HSE predicts that a complex of Mg replacing Hf and a Li interstitial in monoclinic HfO2 (space group #14) (charge 0, spin 1/2, about C1 symmetry, nucleus: O with 1 Li at 2.18 Å, 2 Hf at 2.18 to 2.25 Å and 1 Mg at 2.26 Å, with the most spin) (remark: this charge is never the stable one) has a net p spin on the atom (in its PAW sphere) of 0.660 electrons.